anti-Ruddlesden-Popper Ba4Sb2O in I4/mmm, no. 139 | HSE06 | computed smallest valence-to-conduction band separation at the same k-point: 1.16 eV
KCoO2 in I-42d, no. 122 | r2SCAN+U | computed smallest valence-to-conduction band separation at the same k-point: 1.30 eV